DFT (PBEsol) run on monoclinic Bi2SnIn2 [C2/m], thallium replacing indium (TlIn) (2-fold site), 1 out of 12 finished: ΔE_sub = -0.02 eV
DFT (LDA) run on orthorhombic Y4C5 [Pbam], germanium replacing carbon (GeC) (site 3 of 3), 1 out of 20 (remark: doubtful: it includes the strain energy of another functional's geometry) finished: ΔE_sub = 1.85 eV
hybrid DFT (HSE06) run on ST12 germanium, substitutional chromium impurity (CrGe) (site 1 of 2), 1 out of 48 finished: ΔE_sub = 1.91 eV
r2SCAN+rVV10 run on triclinic Al3Ga4As7 [P1], lead replacing aluminum (PbAl) (site 2 of 2), 1 out of 6 (remark: doubtful: it includes the strain energy of another functional's geometry) finished: ΔE_sub = 2.30 eV